DFT results

Formula, Space group, Case, Theory, Remark, Result
Cs8Hg7MnH8F48, No. 8, -, DFT (r2SCAN), -, atomic volume 16.3 Å^3/atom
Ba2MnB6O12, No. 148, -, DFT (r2SCAN), -, K_0 66 GPa
MgMnTiS4, No. 74, -, DFT (r2SCAN), -, calculated bandgap 0.00 eV
In2TiO5 (indium titanate), No. 62, -, "HSE06 with spin-orbit coupling where it matters, at 300 K", -, density of states effective mass for electrons m_de with the HSE06 hybrid functional 0.32 mₑ
BaBi2O4, No. 12, -, evGW0 from r2SCAN, -, smallest direct gap from eigenvalue self-consistent GW0 4.92 eV
AlB2-type ZrB2, P6/mmm, -, r2SCAN+rVV10, -, net magnetic moment μ 0.00 μB/atom
chalcopyrite copper aluminum ditelluride, -, -, "the study of doping limits (r2SCAN, against HSE06's band edges)", -, "n-type Fermi-level limit below E_C 1.30 eV; Fermi-level limit for hole doping, measured upward from the top of the valence band -0.30 eV; lesser of the p-type doping limit above E_V and the n-type doping limit below E_C -0.30 eV"
Y2PdZn, No. 38, -, DFT (r2SCAN), -, shear modulus 16 GPa; tensile modulus 45 GPa
Mg3Se2S, Cc, -, hybrid DFT (HSE06), -, calculated bandgap 3.80 eV
BaPdZn(0001) surface, No. 194, -, DFT (LDA), -, workfunction 2.16 eV
ScInS3, No. 36, -, HSE06+D3, -, calculated direct band gap 2.75 eV; bandgap calculated with spin–orbit coupling (SOC) 2.60 eV; calculated density 3.80 g/cc; E_hull (compound itself excluded from the hull) 50 meV atom⁻¹
Nb3Te4, P63/m, -, r2SCAN+rVV10, -, "E_surf for the lowest-energy termination of the most easily formed face 0.31 J m⁻²; Φ (lowest-energy face, lowest-energy termination) 4.74 eV"
Sr2InN, Cmcm, -, hybrid DFT (HSE06), -, calculated bandgap 0.00 eV
CuIn15Te8S16, No. 8, -, HSEsol, -, calculated bandgap 0.77 eV
Na2CoP2O7 (sodium cobalt pyrophosphate), No. 113, -, r2SCAN+U, -, calculated density 3.03 g/cc; E_hull (compound itself excluded from the hull) 8 meV atom⁻¹
Ra2Y2O5, No. 55, -, DFT (r2SCAN), -, calculated density 7.03 g/cc; E_hull (compound itself excluded from the hull) 32 meV atom⁻¹; E_coh per atom 6.09 eV per atom
CaAl2Si2-type BaMg2As2, -, -, DFT (r2SCAN), -, formation energy from the elements -1.16 eV per atom
Ruddlesden–Popper Sr4Ru3O10, No. 64, -, DFT (r2SCAN), the magnetic order is undecided, maximum local magnetic moment 1.19 Bohr magnetons; magnetization 0.32 T; absolute spin polarisation at the Fermi level 100 %; energy by which FM order is favored over the best competing order 1 meV per magnetic atom
YAlTeO6, No. 149, -, DFT (r2SCAN), -, K_0 166 GPa
LaAuO3(010) surface, No. 57, -, DFT (r2SCAN), -, surface energy σ 0.93 J m⁻²
Pd6S, No. 163, -, DFT (r2SCAN), -, calculated density 10.36 g/cc; E_hull (compound itself excluded from the hull) 5 meV atom⁻¹; E_coh per atom 4.08 eV per atom; density of states at the Fermi level 0.58 per eV per atom
Mg3HfCu8(01-12) surface, No. 160, -, DFT (r2SCAN), -, surface energy σ 1.55 J m⁻²
FeAl6, No. 63, interstitial Cu atom, DFT (r2SCAN), -, Cu binding energy (one added atom) -1.03 eV; change in cell volume induced by one extra copper atom 12.7 Å^3; ΔM_tot of the cell on adding one Cu atom 0.00 Bohr magnetons
LaRhPt2, No. 166, -, DFT (r2SCAN), -, net magnetic moment μ 0.00 μB/atom